Computed values

[DFT-r2SCAN] (0001) NaAlTi2O6 surface [P-3, trigonal]: surface energy = 0.28 J/m2
[DFT-r2SCAN] (001) CsPt2Ge2 surface [I4/mmm, tetragonal], differently terminated: surface energy = 0.50 J/m2